{"formula": "PdTiSi", "sg": "No. 62", "xc": "r²SCAN", "width of the photon-energy range with indefinite permittivity [eV]": 0.00, "CIELAB chroma": 2, "perceptual lightness L*": 78, "color coordinate a*": 1, "color coordinate b*": 1, "flat-surface absorptance averaged over the solar spectrum [%]": 43}
{"formula": "AgPt₂Mg₄", "sg": "No. 166", "xc": "r²SCAN", "square root of the Fermi-surface average of v_F² [10⁵ m/s]": 7.94, "intraband plasma frequency for a-axis polarisation [eV]": 6.03, "plasma energy along the b direction [eV]": 6.03, "ωp (E ∥ c) [eV]": 4.72}
{"formula": "SbTe₂Se₆", "sg": "No. 12", "xc": "r²SCAN+rVV10", "width of the photon-energy range with indefinite permittivity [eV]": 0.00, "CIELAB chroma": 3, "perceptual lightness L*": 77, "color coordinate a*": -1, "color coordinate b*": -3, "plasma energy (minimum over polarisation directions) [eV]": 1.57}
{"formula": "Zn₃TeS₂", "sg": "No. 43", "xc": "AMSET without the carriers' screening of phonons (r²SCAN's bands fitted to HSE06's, with spin-orbit coupling)", "μn at 600 K from AMSET [cm²/(V s)]": 110, "n-type PF_max at 600 K calculated with AMSET [μW/(cm K²)]": 4.2, "Seebeck coefficient calculated with AMSET at 600 K and an electron concentration of 10¹⁹ cm⁻³ [μV K⁻¹]": -178, "ZT at optimal n-type doping (T = 600 K, assumed κL)": 0.21, "AMSET electron mobility along the second-best axis at 600 K [cm²/(V s)]": 109, "electron POP scattering rate at 600 K (undoped crystal) [per ps]": 79.6}